Computed values

Compound & Symmetry & System & Functional & Remark & Result \\
\hline
orthorhombic CoIrGe$_{2}$ & #31 & - & hybrid DFT (HSE06) & doubtful: it relaxed to a cell whose proportions differ from the given one's by over 8% & density of electronic states g(E) within roughly 0.2 eV on either side of the Fermi level 0.213 states/eV per atom \\
La2Rh & R-3m & -1.6% biaxial strain in the (0001) plane & optB88-vdW & - & density of electronic states g(E) within roughly 0.2 eV on either side of the Fermi level 1.071 states/eV per atom; mean carrier speed at the Fermi energy 3.484 10⁵ m/s; E$_{strained}$ − E$_{unstrained}$ 1.859 meV atom⁻¹; average in-plane normal stress (+ tensile, − compressive) -0.666 GPa \\